Computed values

Within HSE06 on r2SCAN geometries, an In atom (bonded to 6 O; 3.12 Å from the defect) at interstitial H (charge -1; as H on metal; nearest metals In at 1.8 Å, In at 1.9 Å, In at 3.0 Å, In at 3.1 Å and In at 3.1 Å) in amorphous In-Ga mixed oxide with a molar In-to-Ga ratio of 3:1 (remark: such values missed their lab check, which had only other elements; a learned potential made the glass; usually not the lowest form at this charge) is found to have a ¹¹⁵In NMR quadrupolar coupling parameter C_Q of -176 MHz.
the first intermediate in silicon nitride etching by aqueous HF, modeled as Si-N cleavage in the SiF3-NHSiH3 cluster (6 further explicit waters, etchant at 1 mol/L, associative path; at this point: adduct) was studied in ωB97M-V/SMD//B3LYP-D4, where its Wiberg bond order between the central Si and the leaving N equals 0.80, its IAO partial charge of the central Si equals 1.99 e and its IAO-derived partial atomic charge on the N being displaced equals -1.20 e.
the gas-phase adduct of Nb(CH3O)2Cl3 with CH3OH preceding protonolysis to Nb(CH3O)3Cl2 and HCl (singlet) was studied in ωB97X-D3(BJ), where its separation of the hydrogen and chlorine atoms between which the reaction forms a bond equals 2.41 Å and its Mayer bond index of the H-Cl bond that the reaction creates equals 0.04.
Within rev-vdW-DF2, Sb in place of one Ni atom in the top plane of the ferromagnetic Ni(111) surface (remark: this method missed its lab check on pure metals) is found to have an incorporation energy of Sb in place of Ni (Sb supplied by gaseous SbH3 minus 3/2 H2, removed atom added to the ferromagnetic Ni crystal) of -3.22 eV and a solute segregation energy (zero at the corresponding site 4.0 Å deep, negative where this site is more stable) of -1.79 eV.
A substitutional Co impurity at the Mg site in rock-salt MgO (net spin 3 μB at charge 0 and 2 μB at charge -1) was studied in r²SCAN (remark: such values missed their lab check), where its ΔE_rel at q = 0, initial geometry q = -1 equals 1.17 eV, its Huang–Rhys S of the final charge state 0 after a vertical transition at the geometry of charge state -1 equals 15, its effective phonon frequency ħΩ for charge state 0 in the 0/-1 configuration coordinate diagram equals 72 meV, its ΔE_rel at q = -1, initial geometry q = 0 equals 1.16 eV, its Huang–Rhys S of the final charge state -1 after a vertical transition at the geometry of charge state 0 equals 15 and its effective phonon frequency ħΩ for charge state -1 in the 0/-1 configuration coordinate diagram equals 71 meV.
Within rev-vdW-DF2 on r2SCAN+rVV10 geometries, one Hf adatom on free-standing monolayer h-BN with a four-atom hole (one N and its three neighbours) whose 6 rim atoms are replaced by O (remark: not checked against measurements; assumes that the spin changes freely) is found to have a permeation barrier across the sheet, referenced to the landing site of 0.41 eV.
H3PO4-induced Si–N bond rupture in SiH3–NHSiH3 (a model compound for polysilazane or hydrogen-rich nitride) in aqueous media (3 further explicit waters, etchant at 1 mol/L, associative path) was studied in ωB97M-V/SMD//B3LYP-D4 (remark: this method missed its lab check; rough, as its top isn't a saddle; ωB97M-V's Si-N barriers are far below those from measured etch rates), where its gas-phase electronic contribution to ΔG‡ at 25 °C equals -31.2 kJ/mol, its implicit solvation contribution to the free energy barrier at 25 °C equals 10.4 kJ/mol, its vibrational zero-point term in the activation Gibbs energy at T = 25 °C equals 17.1 kJ/mol, its ΔH_therm contribution to ΔG‡(25 °C) equals -4.5 kJ/mol and its entropic component of the activation free energy (−TΔS, 25 °C) equals 62.2 kJ/mol.
Within LAK on r2SCAN geometries, a Zn atom (with a share of the trapped electrons; neighbours O at 1.97, 2.02 and 2.22 Å; nearest metal Ga at 2.44 Å; 2.02 Å from the defect) at an O vacancy with one H 2.4 Å away (charge -1; as H on metal; the missing O was bonded to 3 Ga; the metals nearest to the vacant site are Ga at 1.4 Å, Zn at 2.0 Å, Ga at 2.3 Å, Zn at 3.0 Å and Ga at 3.2 Å) in a-InGaZnO (In:Ga:Zn = 1:2:1) (remark: such values missed their lab check; a learned potential made the glass; metals trap two of the electrons, and in HSE06 such forms are almost never as stable as charge +1; the sign means little, as η is near 1) is found to have a ⁶⁷Zn NMR quadrupolar coupling parameter C_Q of -29.6 MHz and an electric-field-gradient (EFG) asymmetry η of 0.89.
The vacancy-N pair (V_Zn–N_O) in wurtzite ZnO (P6_3mc, hexagonal) (charge +1, C1 symmetry) was studied in HSE06 at r2SCAN's lattice (remark: the defect's name may not fit its relaxed structure), where its bond length r(N–O) in the defect centre equals 1.225 Å.
the gas-phase ligand-exchange reaction IrHF5 + AlH3 → IrH2F4 + AlH2F was studied in r2SCAN-D4//ωB97X-D3(BJ) (remark: not checked against measurements; a species has a lower, rearranged form; strong spin-orbit coupling is left out), where its 298 K reaction enthalpy equals -266.3 kJ/mol.
Within LC-ωPBE-D3(BJ)/SMD//B3LYP-D4 with no outer waters, the aqueous reduction reaction [WOF2(OH)2]⁻ + H2O + H⁺ + e⁻ ⟶ [WF2(OH)3(H2O)]⁻ (remark: the same calculation in ωB97M-V/SMD missed its lab check; the method's mean absolute error on like measurements is 0.44 V) is found to have a standard reduction potential vs. SHE of -1.03 V.
the aqueous cleavage of the Ge-Si bond of Ge(OH)-Si at a corner of a ten-atom cage cut from silicon and capped with H, as on a (111) face, with Si elsewhere (a cluster model of SiGe) by HF2⁻ (3 further explicit waters, etchant at 1 mol/L, direct path with no adduct) was studied in ωB97M-V/C-PCM//B3LYP-D4 (remark: this method missed its lab check; the change with temperature is unreliable; a lower path may exist; ωB97M-V's barriers for Ge and SiGe are far above those from measured etch rates), where its log10 k (Eyring, per bond, k in s⁻¹, 80 °C, 1 M etchant) equals -11.3.